Simulation summary

Nb6RhPd (space group Pm-3) by DFT-r2SCAN → ratio of the second-largest to the largest principal plasma energy 1, solar absorptance of a flat surface 31 %, visible light transmittance of a film 10 nm thick 11 %, plasmonic FOM (−Re ε/Im ε) at 633 nm 0.19, reflectance (633 nm) 66 %, polarization-dependent reflectance difference (633 nm) 0 points
CaBi2 (space group C2/m) by r2SCAN+rVV10 → ratio of the second-largest to the largest principal plasma energy 0.60, solar absorptance of a flat surface 42 %, visible light transmittance of a film 200 nm thick 0.00 %, plasmonic FOM (−Re ε/Im ε) at 555 nm 0.00, reflectance (555 nm) 54 %, polarization-dependent reflectance difference (555 nm) 22 points
Sc2Fe3Si (space group P63/mmc) by DFT-r2SCAN (remark: only rough, in a semimetal) → ratio of the second-largest to the largest principal plasma energy 0.78
Zr5Sn3O (space group P63/mcm) by DFT-r2SCAN → ratio of the second-largest to the largest principal plasma energy 0.57, solar absorptance of a flat surface 49 %, visible light transmittance of a film 200 nm thick 0.00 %, plasmonic FOM (−Re ε/Im ε) at 555 nm 0.00, reflectance (555 nm) 47 %, polarization-dependent reflectance difference (555 nm) 4 points